- 3R-LiTiS2 (R-3m): r²SCAN Neel temperature 211 K, mean field temperature 540 K, Curie Weiss temperature 511 K, magnon bandwidth 536 meV